Simulation summary

| formula | case | theory | remark | energy of substitution [eV] |
|---|---|---|---|---|
| beta-B$_3$Si | nickel incorporated on the silicon sublattice ($\mathrm{Ni_{Si}}$) (site 1 of 2), substituted fraction x = 1/8 | WC | doubtful: it includes the strain energy of another functional's geometry | 2.23 |